compound & system & theory & remark & surface density of contacts between the film's Sr and the electrode's Pt [per nm²] & minimum Sr(film)–Pt(electrode) interatomic distance d_min [angstrom] & mean contact distance between the film's strontium and the electrode's platinum atoms [angstrom] \\
\hline
polar tetragonal (P4mm) PbTiO₃(001) slab between the (001) faces of two short-circuited platinum electrodes & 17 cation planes thick, ending in PbO, fcc Pt strained to fit the film, abrupt single-domain model, with Sr in place of all the outermost cations at its top interface, polarized toward the top interface, at the interface that the polarization points toward & r2SCAN+rVV10 & not checked against measurements & 33.2 & 2.96 & 3.74 \\